DFT results

HSE06 ΔSCF on r2SCAN+rVV10 geometries gives a Bi atom (bonded to 3 O) of gaseous tris(tert-butoxo)bismuth (Bi(OtBu)3) (isolated gas-phase molecule) (remark: its lab check passed, but lacked some of these elements; its calibration, in a metal, may not carry over) a core-level Bi 4f7/2 binding energy (from the vacuum level, calibrated to one measured line) of 164.72 eV.
HSE06 ΔSCF on r2SCAN+rVV10 geometries gives a Bi atom (bonded to 3 C) of gaseous triphenylbismuth (BiPh3) (isolated molecule) (remark: its lab check passed, but lacked some of these elements; its calibration, in a metal, may not carry over) a core-level Bi 4f7/2 binding energy (from the vacuum level, calibrated to one measured line) of 163.21 eV.